Computed values

CuAg5Sn2 (space group Pm) | DFT-r2SCAN | cell volume per atom: 18 Å³ per atom
Nb3MoN3 (space group Immm, #71) | SevenNet-l3i5 (machine-learned potential) | lowest Γ-point phonon frequency excluding acoustic modes (imaginary reported as negative): -108.5 cm-1
Ru3Al2Si (space group Cmmm, #65), +4.5% equibiaxial strain in (100) | MACE-MPA-0 (machine-learned potential) | cell volume per atom: 14 Å³ per atom
H2Ca2O3 (space group P-3m1, #164), ε_[11-20] = -1.6%, uniaxial | r2SCAN+rVV10 | average transverse strain: 0.341 %
Cs2InF5 (space group P4/mmm, #123), -1.5% equibiaxial strain in (001) | DFT-r2SCAN | strain energy Es: 1.919 meV/atom | average in-plane normal stress (+ tensile, − compressive): -0.532 GPa
CdH12TeO9 (space group R3, #146) | DSH | calculated minimum direct band gap: 7.963 eV
Cr3Cu (space group Cmmm, #65) | MS-PBEl | N(E) within ~0.2 eV of EF: 0.766 states/eV per atom | average Fermi velocity: 3.805 10⁵ m/s
cuprous phosphate (space group P-3m1, #164) | rev-vdW-DF2 (remark: doubtful) | direction-averaged hole mass mh (harmonic mean): 2.518 m0